Computed values

We ran r²SCAN on HSE06 geometries on a N_O center in rutile germanium(IV) oxide (charge +2, spin 1/2, about C1 symmetry, nucleus: Ge with 6 O at 1.81 to 1.98 Å, 2.72 Å from the atom with the most spin) (remark: this charge is never the stable one) and found that its ⁷³Ge NQCC (eQV_zz/h) is 13.0 MHz and its Voronoi spin population of the atom is 0.011 electrons.